First-principles data

At the r²SCAN level, Sc2MoSi2 (P4/mbm) shows a unit cell dimension a of 6.683 Å, a c of 3.844 Å, a ρ_calc of 4.682 g/cm3, an average nearest-neighbor distance ⟨dNN⟩ of 2.559 Å and a shortest nearest-neighbor distance of 2.419 Å.